Simulation summary

1. W-Pt-Ag-Al compound WPtAgAl (F-43m): DFT-HSE06 cell volume per atom 15.4 Å^3/atom
2. lanthanum nickel arsenide LaNi2As2 (Fmmm): DFT-HSE06 theoretical band gap 0.00 eV
3. TiNi5 (Cmmm), -2% uniaxial strain along [001]: MEAM (force field) (remark: without LO-TO splitting) highest Γ-point phonon frequency 351 1/cm
4. Sc3In3GaN7 (R3m), +1% biaxial strain in the (0001) plane: DFT-PBEsol (remark: doubtful) average high-frequency dielectric constant 10.35, static refractive index n(0) averaged over directions 3.217